## otherwise H-covered Si(001)-2×1, reaction Si3H8(g) → Si2H5* + SiH3* (dissociative adsorption) at neighbouring atoms of two dimers in one row (bare Si and bare Si), 2.36 nm² cell
transition-state theory on HSE06-D3(BJ)//r2SCAN+rVV10 results
remark: r2SCAN+rVV10 missed its lab check on barriers
log10 of the rate of crossing the barrier in s⁻¹ (from the gas at 1 Torr, per free site, 400 °C): 3.7
log10 of the rate of crossing the barrier in s⁻¹ (from the gas at 1 Torr, per free site, 600 °C): 3.1
log10 of the rate of crossing the barrier in s⁻¹ (from the gas at 1 Torr, per free site, 800 °C): 2.7
log10 of the rate of crossing the barrier in s⁻¹ (from the gas at 1 Torr, per free site, 1000 °C): 2.5
log10 of the rate constant of crossing the barrier in s⁻¹ (from the adsorbed state, 400 °C): 9.8
log10 of the rate constant of crossing the barrier in s⁻¹ (from the adsorbed state, 600 °C): 10.3

## amorphous SiO2 with a surface OH concentration of 4.1 × 10¹⁴ cm⁻², etch step (*O)Si(OH)3 + H3PO4(g) → *OH + Si(OH)3(OPO(OH)2)(g) (H3PO4 breaking the last Si-O back bond; once the site has reacted with 2 H2O), reaction site: Si, initial bonds to O: 1.61, 1.61, 1.63 and 1.65 Å, bond broken: 1.63 Å, cell area: 1.45 nm²
transition-state theory on HSE06-D3(BJ)//r2SCAN+rVV10 with a CCSD(T) cluster correction results
remark: r2SCAN+rVV10 missed its lab check on barriers; a higher saddle may lie on the way; one patch of a glass that a learned potential made; one site of one small amorphous model; the products lie above the transition state; the surface is metastable, as it has a lower form
log10 of the rate of crossing the barrier in s⁻¹ (from the gas at 1 Torr, per free site, 600 °C): -5.3
log10 of the rate constant of crossing the barrier in s⁻¹ (from the adsorbed state, 25 °C): -22.2
log10 of the rate constant of crossing the barrier in s⁻¹ (from the adsorbed state, 250 °C): -8.1
log10 of the rate constant of crossing the barrier in s⁻¹ (from the adsorbed state, 600 °C): -0.6